First-principles data

the RPA on formation and cohesion (on r2SCAN's orbitals) run on Si3B22C4 (P1, triclinic) finished: cohesive energy by the RPA = 5.74 eV per atom, formation energy by the RPA = -0.06 eV per atom
the RPA on formation and cohesion (on r2SCAN's orbitals) run on Zn3Te2Se (Cc, monoclinic) finished: cohesive energy by the RPA = 2.38 eV per atom, formation energy by the RPA = -0.69 eV per atom
the RPA on formation and cohesion (on r2SCAN's orbitals) run on Ti4GaB6 (P-6m2, hexagonal) finished: cohesive energy by the RPA = 5.91 eV per atom
the RPA on formation and cohesion (on r2SCAN's orbitals) run on cubic Ca2Sn (Fm-3m, cubic) finished: cohesive energy by the RPA = 2.84 eV per atom
the RPA on formation and cohesion (on r2SCAN's orbitals) run on Ba2SnTe3 (P-3m1) finished: cohesive energy by the RPA = 3.69 eV per atom
the RPA on formation and cohesion (on r2SCAN's orbitals) run on Al4(P2S6)3 (C2) finished: cohesive energy by the RPA = 3.59 eV per atom, formation energy by the RPA = -0.66 eV per atom
the RPA on formation and cohesion (on r2SCAN's orbitals) run on Pd5Te (C2/m) finished: cohesive energy by the RPA = 3.57 eV per atom, formation energy by the RPA = -0.22 eV per atom
the RPA on formation and cohesion (on r2SCAN's orbitals) run on NbCoB (Pnma, orthorhombic) finished: cohesive energy by the RPA = 6.15 eV per atom